[r2SCAN+rVV10] Cu2HgSiTe4 [Pnma]: volume = 27.7 Å³ per atom
[HSE06+D3] GeAsS3F [C2/m]: theoretical band gap = 2.90 eV